Calculated properties

| compound | space group | theory | remark | largest atom-resolved magnetic moment [μ_B] | saturation magnetisation μ_0M_s [T] | magnitude of the spin polarization at the Fermi level [%] | energy by which FM order is favored over the best competing order [meV per magnetic atom] |
|---|---|---|---|---|---|---|---|
| monoclinic Ti12O23 | #12 | r²SCAN | the magnetic order is undecided | 0.30 | 0.04 | 38 | 0.0 |